Calculated properties

Formula	Symmetry	System	Method	Result
rhombohedral Ba6RhPd2Au	R3, rhombohedral	neutral Pd vacancy defect (VPd) (next to 6 Ba and 1 Rh), calculated in a cell of 30 atoms	v2-sregTM	average DOS within approximately ±0.4 eV of the Fermi level 0.667 states/eV per atom
hexagonal SrRh6SiAs3	P-6m2, hexagonal	neutral As vacancy defect (VAs), calculated in a cell of 33 atoms	r2SCAN	mean radial displacement of the defect's first coordination shell (positive outward) 0.048 Å; greatest distance moved by any host atom 0.169 Å
orthorhombic WOF3	Cmcm, orthorhombic	sheet, 2-layer-thick film	r2SCAN+SOC	theoretical energy gap 0.00 eV
Ta4Nb3	R-3m	(0001) surface, 6.6 Å film	r2SCAN+SOC	specific surface energy 2.90 J/m2
trigonal WTiMo2S8	P3m1, trigonal	Cr-on-Mo substitution (CrMo) (site 1 of 2), 1/6 substitution	rVV10	energy of substitution 0.86 eV
CdSiP2 chalcopyrite	-	(110) surface, 6.0 Å thick layer	HSE06	electron affinity 4.53 eV
monoclinic Hf3Nb4C2N5	Cm, monoclinic	neutral N vacancy defect (VN) (site 3 of 5), calculated in a cell of 42 atoms	OFR2	average DOS within approximately ±0.4 eV of the Fermi level 0.341 states/eV per atom
tetragonal Pt7AlGe2	I4/mmm, tetragonal	(100) surface, 6.0 Å thick layer	r2SCAN	theoretical energy gap 0.00 eV